Simulation summary

We ran r2SCAN on Y8N7 [Fm-3m] and found that its volume is 16 Å^3/atom.

When tetragonal ordered Ga0.5Al0.5Sb [P-4m2] is calculated with an independent-particle absorption spectrum (r2SCAN+rVV10, shifted to HSE06's gap), the calculated absorption onset relative to the band gap is 0.22 eV, the birefringence at 589 nm is 0.035 and the RI at 589 nm is 4.21.

We ran r2SCAN+rVV10 on orthorhombic AlVS4 [I222] and found that its volume is 24 Å^3/atom.

We ran HSE06 on monoclinic BaWNF5 [Cm] and found that its heat of formation is -2.8 eV atom⁻¹.